Calculations on a foreign Sn atom on the (110) crystal face of cubic W [Im$\bar{3}$m] (Sn terrace adatom, non-reconstructed (5 4 $\bar{1}$) slab, steps ∥ [1$\bar{1}$1], 11.6 Å terraces, 8.2 Å of step per adatom) with PBEsol yield a Δz above the unrelaxed top layer of the terrace of 2.13 Å and a nearest Sn–W separation of 2.74 Å.
Calculations on the splitting of adsorbed CH$_3$F into adsorbed CH$_3$ and one fluorine adatom on the silicon-terminated (210) face of HfSi (axis lengths b < c < a) with r2SCAN+rVV10//rev-vdW-DF2 (remark: the same calculation in rev-vdW-DF2 missed its lab check; a structure isn't fully relaxed) yield an activation energy from the adsorbed reactant of 0.59 eV and a transition-state level on the energy profile, with the gas-phase reactant as zero of -0.15 eV.